Calculated properties

Q: What does rev-vdW-DF2//r2SCAN+rVV10 give for the etch step (*Si)SiHCl2 + H2O(g) → *SiH + SiHCl2(OH)(g) (H2O breaking the last Si-Si back bond) on Si(111) with a monolayer of H (one on each outermost Si atom) (1.15 nm² surface cell) (remark: r2SCAN+rVV10 missed its lab check on barriers)?
A: The activation barrier relative to the adsorbed reactants is 1.44 eV, the transition-state energy relative to the separated reactants is 1.25 eV, the reverse activation energy relative to the adsorbed products is 2.04 eV and the effective barrier (largest energy rise from an earlier to a later state along the pathway, including desorption) is 1.44 eV.

Task: estimate the r2SCAN+rVV10 result for pseudomorphic Fe on Mo(100) (remark: this method missed its lab check on wetting; the slab's magnetism may be an artefact).
Answer: per-atom energy of deposited monolayer 1 relative to the unstrained bulk metal (negative if the film wets the substrate) -0.23 eV, ΔEf (ML 2) per atom vs. unstrained bulk metal 0.00 eV, ΔEf (ML 3) per atom vs. unstrained bulk metal 0.03 eV, change in surface energy on adding the first monolayer, relative to the bulk metal -0.38 J/m2, mean adatom binding energy in the first ML, gas-phase atom reference (positive = bound) 5.12 eV and burial energy per atom of the first monolayer, below the substrate's top layer 0.68 eV

Q: What does ωB97M-V//ωB97X-D3(BJ) give for the gas-phase ion-pair formation e⁻ + GeHBr3 → GeHBr2⁺ + Br⁻ + e⁻ (remark: not checked against measurements)?
A: The thermochemical threshold at 0 K is 7.90 eV.

Task: estimate the RPBE//r2SCAN+rVV10 result for the reaction HfCp(OMe)3 → Hf(C5H5)(OMe)2* + OMe* (HfCp(OMe)3 = (cyclopentadienyl)trimethoxohafnium) on clean (110) surface of molybdenum (1.12 nm² supercell) (remark: r2SCAN+rVV10 missed its lab check on barriers).
Answer: activation energy from the adsorbed state 0.53 eV and transition-state energy relative to the separated reactants 0.13 eV

Q: What does r2SCAN give for a Ga atom (bonded to 4 O; 2.35 Å from the defect) at interstitial H (charge +1; as a hydroxyl; nearest metals Ga at 2.4 Å, Zn at 2.5 Å, In at 2.7 Å, Ga at 2.8 Å and In at 3.1 Å) in a-InGaZnO4 (remark: such values missed their lab check; a learned potential made the glass)?
A: The C_Q(⁷¹Ga) is 22.3 MHz and the electric field gradient asymmetry parameter is 0.71.

Task: estimate the ωB97M-V without VV10//ωB97X-D3(BJ) result for gaseous InMe2(OPh) (name: dimethyl(phenoxo)indium) (remark: not checked against measurements).
Answer: mean static electronic polarizability volume α′ 20.3 Å^3

Q: What does PBE0-D3(BJ)//ωB97X-D3(BJ) give for the gas-phase ion-pair formation e⁻ + ZnClBr → ZnBr⁺ + Cl⁻ + e⁻ (remark: not checked against measurements)?
A: The thermochemical threshold at 0 K is 9.49 eV.

Task: estimate the ωB97M-V/C-PCM//B3LYP-D4 result for the HF + GeH3(OH) reaction yielding H2O + GeH3F in water (un-ionized molecules at 1 M in pure water, without explicit solvation) (remark: checked against only a few measurements).
Answer: G(products) − G(reactants) at 25 °C -27.9 kJ mol⁻¹

Q: What does r2SCAN-D4/SMD//B3LYP-D4 give for the wet-etch step in which HBr in water breaks the Ta-O bond of the Ta2O5 cluster model TaO(OH)2-OTaO(OH)2 (route starting with metal binding of the new group, in 1 M pre-associated etchant with 3 extra explicit solvent waters) (remark: this method missed its lab check; the metal has fewer neighbors than in many solids, so may react far more easily than its film; the metal may hold too few waters; ωB97M-V's barriers on metals are below measured ones; forms with a further bridge, which can be much lower, were left out)?
A: The Gibbs free energy of activation ΔG‡ at 25 °C for the greatest climb from the reactants or any previously reached minimum (whether or not on the path) is 60.5 kJ mol⁻¹ and the lg(k/s⁻¹) per bond from Eyring theory at 25 °C and c(preassociated etchant) = 1 mol/L is 2.2.

Task: estimate the PBEsol ΔSCF on r2SCAN+rVV10 geometries result for a Cl atom (bonded to In, and to Al of the surface; one of 2 alike) of intact adsorbed InCl3 on clean NiAl(110) surface (coverage 1.08 × 10¹⁴ cm⁻²) (remark: its lab check passed, but had no case like this).
Answer: Cl 2p3/2 core-level binding energy (CLBE, Fermi-level reference, aligned to one measured peak) 198.34 eV

Q: What does r2SCAN give for an H atom (neighbours Ga at 1.63 Å (which has 3 O), In at 2.07 Å (4 O); nearest O at 2.61 and 2.69 Å) at an O vacancy holding one H (charge 0; as H on metal; the missing O was bonded to 1 In and 2 Ga; nearest metals Ga at 1.9 Å, In at 1.9 Å, Ga at 2.1 Å, Ga at 3.1 Å and Ga at 3.6 Å) in non-crystalline In–Ga–Zn oxide with [In]:[Ga]:[Zn] = 2:3:1 (remark: not checked against measurements; a learned potential made the glass; this form is never the stable one in HSE06)?
A: The isotropic ¹H HFCC is 96 MHz, the A_min(¹H) (hyperfine principal value of smallest magnitude) is 84.0 MHz, the principal hyperfine parameter Aii of ¹H (second largest in magnitude) is 85.0 MHz and the ¹H A-tensor principal value (largest by absolute value) is 118 MHz.

Task: estimate the ωB97M-V//ωB97X-D3(BJ) result for gaseous Rh(cyclo[C(CH2)CHCHCHCH])(chd) (chd: 1,3-cyclohexadiene).
Answer: ground-state spin multiplicity (2S+1) 2

Q: What does r2SCAN+rVV10 give for Al grown pseudomorphically on Pt(100) (θ = 1 ML)?
A: The work function Φ is 4.91 eV, the min. distance, first deposited layer to substrate platinum atoms is 2.57 angstrom, the Bader partial charge per atom in the first layer is 1.43 e and the size of the outermost atomic layer's Hirshfeld spin moment, per atom is 0.01 μB.

Task: estimate the transition-state theory on optB88-vdW//r2SCAN+rVV10 (no better than guessing on published processes) result for the initial uptake of (cyclopentadienyl)tris(dimethylamido)hafnium after the inhibitor pyridine (100 Pa; a layer with a one-molecule gap in each cell wherever it stays) on pristine Cu(111) compared to a-HfO2 with a surface OH density of 6.7 per nm² (precursor pressure of 10 Pa) (remark: r2SCAN+rVV10 missed its lab check on sticking probabilities; first steps on ideal surfaces, not a film's selectivity; one patch of a glass that a learned potential made; this approach missed its lab check on selectivity; uptake on Cu(111) is rough).
Answer: log10 of the Cu(111)/HfO2 uptake rate ratio at 150 °C -0.1, log10 of the Cu(111)/HfO2 uptake rate ratio at 250 °C -0.8 and log10 of the Cu(111)/HfO2 uptake rate ratio at 350 °C -1.6

Task: estimate the transition-state theory on optB88-vdW//r2SCAN+rVV10 result for the reaction O-H* + SiH3(NiPr2) → O-SiH2(NiPr2)* + H2 (SiH3(NiPr2) = (diisopropylamino)silane) on methylated amorphous SiO2 as a model for SiOCH, with 2.8 Si–CH3 nm⁻² and 1.4 OH nm⁻² (1.45 nm² surface unit cell, gas-phase pressure of 10 Pa) (remark: r2SCAN+rVV10 missed its lab check on sticking probabilities; one patch of a glass that a learned potential made; the slab may have a lower form; with estimated vibrations).
Answer: log10 of the surface reaction rate constant relative to the adsorbed state, k in s⁻¹, T = 250 °C -3.4

Task: estimate the DD-RSH-CAM result for Sr on W's site in 2H-WS2 (space group P63/mmc) (remark: a further charge may be stable; a lower state may be missing).
Answer: lowest stable net charge -2 e